formula & space group & system & experiment & theory & remark & result \\
\hline
AuGaGeTe$_{4}$ & #82 & - & - & DFT (PBE) & - & calculated maximum gap around the Fermi energy 0.269 eV; calculated HOMO-LUMO gap 0.269 eV \\
AlB$_{2}$ & #191 & - & a = 3.01, c = 3.26 Å (AlB2 type) & DFT (PBEsol) & - & unit-cell edge length a 2.997 angstrom; c-axis lattice parameter 3.264 angstrom \\
SrBi$_{2}$O$_{6}$(11$\bar{2}$0) slab & #162 & 11.1 Å film & - & DFT-LDA & - & VBM depth below vacuum 7.0 eV \\
YScNb2Se12 & - & sheet & - & MS2 & - & density of states N(E) averaged over approximately E$_{F}$ ± 0.4 eV 0.274 states/eV per atom \\
SnGeSi$_{2}$O$_{8}$ & #6 & - & - & SevenNet-l3i5+D3(BJ) (machine-learned potential) & - & arithmetic mean of the Voigt and Reuss shear moduli 141.6 GPa; VRH Young's modulus 356.0 GPa; maximum zone-centre vibrational frequency of the computational cell 895.4 cm-1; Poisson's ratio (Voigt–Reuss–Hill average) 0.257; polycrystalline P-wave velocity 8.816 km s⁻¹; polycrystalline transverse sound velocity 5.042 km s⁻¹ \\
In$_{2}$AlP$_{3}$ & #156 & neutral v$_{\mathrm{In}}$ center (site 1 of 2), 24-atom cell, from the pure elements & - & DFT (PBEsol) & doubtful: it includes the strain energy of another functional's geometry & energy of formation 4.3 eV \\
1T-HfS$_{2}$ & - & ultrathin sheet, 2 layers & - & optB88-vdW & - & electron band mass 0.47 m₀ \\
HfZrN$_{2}$ & #123 & - & - & PET-OMAD-S (machine-learned potential) & - & arithmetic mean of the Voigt and Reuss shear moduli 145.5 GPa; VRH Young's modulus 366.8 GPa; elastic stiffness coefficient c$_{11}$ 436.9 GPa; elastic stiffness coefficient c$_{12}$ 225.9 GPa; elastic stiffness coefficient c$_{13}$ 101.5 GPa; elastic stiffness coefficient c$_{33}$ 564.0 GPa \\